Calculated properties

orthorhombic carnegieite AlNaSiO₄, B_Si, lattice site 4a (0.22 0.05 0.37), growth environment most favourable for its incorporation by r2SCAN with HSE06 band edges (remark: further charges may be stable) -> defect formation energy with E_F halfway between the VBM and CBM 0.96 eV
Al₃LaO₆ (C2/c) by r²SCAN -> atomic volume 13.1 Å³/atom
SiC, La migration by the interstitial mechanism, 3C, charge +3 by HSE (remark: this method missed its lab check) -> three-dimensional diffusion barrier 3.28 eV
Hf3Zr2Fe2 (C2/m), (20-1) surface, ending in half a plane of Zr over Hf by r²SCAN -> γ_surf 1.94 J/m2
BiAlF6 (R-3), (11-20) surface, ending in F over 2 F, from the bulk band edges by r²SCAN -> EA 3.00 eV
ordered Mg₀.₂₅Cd₀.₇₅Te (I4̄2m), Al_Mg, at the defect's most favorable μ limit by r2SCAN+rVV10 with HSE06 band edges -> defect formation energy with E_F halfway between the VBM and CBM -0.10 eV
fluorite ceria, Wᵢ by HSE -> ZPL of the conduction-band-to-defect transition (initial charge state +5) 1.79 eV, E_rel (e⁻ capture at q = +5) 0.66 eV, mean phonon energy of the q → q − 1 electron-capture transition with q = +5 56 meV, classical activation energy for non-radiative electron capture by a centre of charge +5 0.49 eV, PL peak position for radiative electron capture by the +5 charge state 1.14 eV, 300 K emission peak width (FWHM) for capture of a CBM electron by the +5 charge state 0.51 eV
cesium nonachlorodithallate(III) (R3̄c), (011̄2) face, terminated by a half layer of CsCl over 2 Cl by r2SCAN+rVV10 -> outward shift δz of outer Cl atoms with respect to mid-slab -0.03 angstrom, outward shift δz of outer Cs atoms with respect to mid-slab -0.25 angstrom